compound  theory  r2SCAN+U mean linear CTE at 300 K [ppm/°C]  mean linear thermal expansion coefficient from 300 to 1000 K calculated with r2SCAN+U [ppm/°C]  thermodynamic Grüneisen parameter at 300 K from r2SCAN with a Hubbard U correction  (∂p/∂T)_V (300 K, r2SCAN+U) [MPa/K]  experimental value
galaxite (manganese aluminum oxide)  r2SCAN+U, quasi-harmonic to first order  5.7  7.6  1.16  3.35  linear thermal expansion coefficient 7.9 10⁻⁶/K (spinel, listed for 800 °C)